- KLa2CuS4 [Cmcm]: r2SCAN + SOC hole-band spin splitting 0.00 meV, k-linear spin-splitting coefficient of the valence band 0.00 eV Å, spin splitting of the conduction band 0.00 meV, spin-splitting parameter α of the conduction band 0.00 eV Å
- PdRb2HBr6 [C2/m]: r2SCAN+rVV10 minimum H–Br interatomic distance 1.69 angstrom, minimum Pd–Br interatomic distance 2.47 angstrom, minimum Rb–Br interatomic distance 3.56 angstrom